First-principles data

- Hf₅Sb₄ in P6₃/mcm, no. 193, tungsten-for-hafnium substitution (WHf) (14-fold site), 1-in-20 replacement: GGA-PBE substitution energy 2.4 eV
- NaGaTe₂ in I4/mcm, no. 140, (101) surface, 15.5 Å slab: r²SCAN ionization energy 5.1 eV
- molybdenite (MoS₂) in P6₃/mmc, no. 194, iron-for-molybdenum substitution (FeMo), 1-in-8 replacement: r²SCAN (remark: doubtful: it includes the strain energy of another functional's geometry) substitution energy 3.2 eV
- behierite (BTaO₄), (100) surface, 9.3 Å slab: r²SCAN surface energy 1.5 J/m²
- CsMgBr₃ in P6₃/mmc, no. 194: GGA-PBE density 3.766 g/cm³, mean distance to the nearest neighbour 2.939 Å, lattice constant a 7.816 Å, lattice constant c 6.616 Å, mean distance from Mg to its 8 nearest neighbours 2.850 Å
- ilmenite NaBiO₃ in R-3, no. 148, silver-for-sodium substitution (AgNa), 1-in-6 replacement: GGA-PBEsol calculated gap between filled and empty levels 0.000 eV
- AlAsN₂O in Cc, no. 9, tin-for-aluminum substitution (SnAl), 1-in-6 replacement: PET-OMat-S (machine-learned potential) substitution energy 4.6 eV
- W₃MoTe₈ in P-6m2, no. 187, neutral tungsten-on-tellurium antisite defect (WTe) (site 3 of 4), supercell of 36 atoms: rev-vdW-DF2 mean outward shift of the defect site's first shell of neighbours -0.276 Å, largest shift of a host atom 0.277 Å